Computed values

According to r²SCAN, ScZrCu (Fmmm, No. 69) has a Bader partial charge averaged over Sc sites of 1.33 e, a Bader partial charge averaged over Zr sites of -0.02 e and a Bader partial charge averaged over Cu sites of -1.31 e.